{"compound": "ordered ZnSe0.8Te0.2", "space_group": "I-4m2, tetragonal", "system": "(100) surface, 6.2 Å thick film", "method": "DFT (PBE)", "ionization potential [eV]": 5.34}
{"compound": "Bi4Sb2Te9", "system": "sheet", "method": "DFT (PBEsol)", "ionization potential [eV]": 5.16}
{"compound": "CrGeTe3", "system": "Al-on-Cr substitution in a sheet, x_Al = 16.7%", "method": "DFT (PBEsol)", "ionization potential [eV]": 4.99}
{"compound": "ordered Ga0.5Al0.5Sb", "space_group": "P-4m2, tetragonal", "system": "(100) surface, 15.2 Å thick film", "method": "PBE+D3", "ionization potential [eV]": 4.62}
{"compound": "HfO6Sr2Zr", "space_group": "P2_1/c, monoclinic", "system": "(001) surface, 11.7 Å thick film", "method": "DFT (PBE)", "ionization potential [eV]": 5.75}
{"compound": "GaInO3", "space_group": "R-3, rhombohedral", "system": "(0001) surface, 18.8 Å thick film", "method": "vdW-DF-C09", "ionization potential [eV]": 6.33}
{"compound": "CdMg2O4Zn", "space_group": "P3m1, trigonal", "system": "(11-20) surface, 6.6 Å thick film", "method": "DFT (PBEsol)", "ionization potential [eV]": 5.78}
{"compound": "CdCl2-type cobaltous chloride", "space_group": "R-3m, rhombohedral", "system": "atomically thin sheet, thickness of 2 layers", "method": "rev-vdW-DF2", "ionization potential [eV]": 6.39}
{"compound": "Ge6Pb2S3Se5", "system": "atomically thin sheet", "method": "DFT (PBEsol)", "ionization potential [eV]": 4.85}
{"compound": "GaAl2As3", "space_group": "I-4m2", "system": "(100) surface, 8.0 Å film", "method": "HSE06@PBE", "ionization potential [eV]": 5.63}
{"compound": "Pb6SeTe5", "space_group": "P-3m1", "system": "(10-10) surface, 11.7 Å film", "method": "r2SCAN meta-GGA", "ionization potential [eV]": 4.77}
{"compound": "InGaPAs", "space_group": "Cm", "system": "(010) surface, 8.2 Å film", "method": "HSE06@PBE", "ionization potential [eV]": 5.56}
{"compound": "Ge4H", "system": "sheet, with Br for the outermost H", "method": "MS2", "ionization potential [eV]": 5.67}
{"compound": "InGaAlN3", "space_group": "P21", "system": "(001) surface, 4.9 Å film", "method": "HSE06@PBE", "ionization potential [eV]": 6.60}
{"compound": "ordered Sn0.25Si0.25Ge0.5", "space_group": "I-42d, tetragonal", "system": "(110) surface, 4.2 Å film with H-terminated surfaces", "method": "DFT-LDA", "ionization potential [eV]": 4.81}
{"compound": "cassiterite (tin(IV) oxide)", "system": "(100) surface, 7.2 Å thick film", "method": "HSE06@PBE", "ionization potential [eV]": 9.16, "experimental value": "SnO2 (P42/mnm): ionisation energy = 7.9 eV (valence band maximum relative to vacuum)"}
{"compound": "GeS2 (germanium disulphide)", "space_group": "P3_221, trigonal", "system": "(10-11) surface, 8.0 Å thick film", "method": "r2SCAN meta-GGA", "ionization potential [eV]": 6.48}
{"compound": "Sb2Te3 (diantimony tritelluride)", "space_group": "R-3m, rhombohedral", "system": "atomically thin sheet, thickness of 3 layers", "method": "HSE06 hybrid DFT", "ionization potential [eV]": 4.72}
{"compound": "Lu2O3 (lutetium sesquioxide)", "system": "(0001)-oriented slab, approx. thickness 12 Å, S instead of the outermost O", "method": "DFT (PBE)", "remark": "doubtful", "ionization potential [eV]": 7.22}
{"compound": "BiSbTe3", "space_group": "P2_1/m, monoclinic", "system": "atomically thin sheet, thickness of 2 layers", "method": "PBE+D3(BJ)", "ionization potential [eV]": 4.79}
{"compound": "C3Ge2Sn", "space_group": "Imm2, orthorhombic", "system": "(010) surface, 15.0 Å film with H-terminated surfaces", "method": "r2SCAN meta-GGA", "ionization potential [eV]": 4.36}
{"compound": "O6SnSr2Ti", "space_group": "P4/mbm, tetragonal", "system": "(100) surface, 8.5 Å thick film", "method": "optB88-vdW", "ionization potential [eV]": 6.12}
{"compound": "B3 aluminium arsenide", "system": "(110) surface, 18.1 Å thick film", "method": "DFT (PBEsol)", "ionization potential [eV]": 5.35, "experimental value": "AlAs (F-43m): ionisation energy = 6 eV"}
{"compound": "InI (indium monoiodide)", "space_group": "Cmcm, orthorhombic", "system": "(001) surface, 9.4 Å thick film", "method": "HSE06 hybrid DFT", "ionization potential [eV]": 5.45}
{"compound": "Sb4Se3Te3", "space_group": "Pm", "system": "sheet, 1 layer", "method": "PBE+D3(BJ)", "remark": "doubtful", "ionization potential [eV]": 5.42}
{"compound": "AgTeTl", "space_group": "Pnma, orthorhombic", "system": "(010) surface, 9.9 Å thick film", "method": "DFT-LDA", "remark": "doubtful: the cells may differ in a second way, such as a distortion that only some of them made, so their differences needn't come from the stated change", "ionization potential [eV]": 5.00}
{"compound": "ordered In0.5Ga0.5S", "space_group": "R3m, rhombohedral", "system": "atomically thin sheet, thickness of 3 layers", "method": "DFT (PBEsol)", "remark": "doubtful", "ionization potential [eV]": 6.33}
{"compound": "BiS2 (bismuth disulfide)", "space_group": "C2/m, monoclinic", "system": "(001) surface, 13.2 Å thick film", "method": "TPSS", "ionization potential [eV]": 4.91}
{"compound": "Pb4SSe2Te", "space_group": "Cm, monoclinic", "system": "atomically thin sheet, thickness of 2 layers", "method": "WC", "remark": "doubtful", "ionization potential [eV]": 4.49}
{"compound": "PbSnTe2", "space_group": "R-3m, rhombohedral", "system": "(11-20) surface, 4.5 Å thick film", "method": "DFT-LDA", "ionization potential [eV]": 4.68}
{"compound": "Hf2N2O", "space_group": "I4/mmm, tetragonal", "system": "(101) surface, 7.4 Å thick film", "method": "r2SCAN meta-GGA", "ionization potential [eV]": 5.21}
{"compound": "HfO2", "space_group": "P42/nmc", "system": "(100) surface, 16.2 Å film", "method": "PW91", "ionization potential [eV]": 5.84}